{"formula": "dried amorphous SiO2, with strained, exposed Si and 1.4 free OH per nm²", "case": "reaction O-H* + AlMe3 → O-AlMe2* + CH4 (first ligand exchange), 1.45 nm² cell", "xc": "transition-state theory on r²SCAN+rVV10", "remark": "this method missed its lab check on barriers; one patch of a glass that a learned potential made", "log₁₀ of the first-order rate constant for reaction from the adsorbed state, in s⁻¹, at 100 °C": 8.1, "log₁₀ of the first-order rate constant for reaction from the adsorbed state, in s⁻¹, at 200 °C": 8.9, "log₁₀ of the first-order rate constant for reaction from the adsorbed state, in s⁻¹, at 300 °C": 9.5, "log₁₀ of the first-order rate constant for reaction from the adsorbed state, in s⁻¹, at 400 °C": 9.8}